{"formula": "2H-WS2 (P63/mmc) with Ta on 2% of the W sites (3.7×10²⁰ cm⁻³)", "case": "bulk layered crystal, periodic array of neutral dopants, at the undoped r2SCAN+rVV10 lattice, no spin-orbit coupling", "xc": "TASK on r2SCAN+rVV10 geometries", "remark": "not checked against measurements", "Fermi energy measured down from the top of the valence band in the dopant-free host with as many holes and a uniform neutralizing background [eV]": 0.279}
{"formula": "2H-WS2 (P63/mmc) with P on 1% of the S sites (3.7×10²⁰ cm⁻³)", "case": "bulk layered crystal, periodic array of neutral dopants, at the undoped r2SCAN+rVV10 lattice, no spin-orbit coupling", "xc": "TASK on r2SCAN+rVV10 geometries", "remark": "not checked against measurements", "Fermi level depth below the valence band maximum (undoped host, rigid-band approximation, same hole concentration) [eV]": 0.280, "N(EF) of the undoped host with rigid bands at the same hole concentration [per eV per cm³]": 2e+21}
{"formula": "SiGe (F-43m) with In on 6.25% of the Si sites (1.5×10²¹ cm⁻³)", "case": "ordered alloy, periodic array of neutral dopants, at the undoped r2SCAN lattice, no spin-orbit coupling", "xc": "HSE06 on r2SCAN geometries", "remark": "not checked against measurements", "Fermi energy measured down from the top of the valence band in the dopant-free host with as many holes and a uniform neutralizing background [eV]": 0.450}
{"formula": "3C-SiC (F-43m) with Ga on 1.56% of the Si sites (7.6×10²⁰ cm⁻³)", "case": "periodic array of neutral dopants, at the undoped r2SCAN lattice, no spin-orbit coupling", "xc": "TASK on r2SCAN geometries", "remark": "not checked against measurements", "Fermi level depth below the valence band maximum (undoped host, rigid-band approximation, same hole concentration) [eV]": 0.100, "N(EF) of the undoped host with rigid bands at the same hole concentration [per eV per cm³]": 1e+22}